Simulation summary

Task: estimate the PET-OMat-S (machine-learned potential) result for Fe3CoPtNi7 (space group Pmm2).
Answer: lowest optical phonon at the zone centre (negative if imaginary) 96.29 cm⁻¹

Q: What does SevenNet-l3i5 (machine-learned potential) give for TiScCaBaO6 (space group F-43m, #216)?
A: The lowest optical phonon at the zone centre (negative if imaginary) is -150.4 cm⁻¹.

Task: estimate the DFT-PBEsol result for RuPt4NiSi4 (space group Amm2).
Answer: lowest optical phonon at the zone centre (negative if imaginary) 73.68 cm⁻¹

Task: estimate the SevenNet-0 (machine-learned potential) result for RhYH6 (space group R-3m, #166).
Answer: lowest optical phonon at the zone centre (negative if imaginary) -80.33 cm⁻¹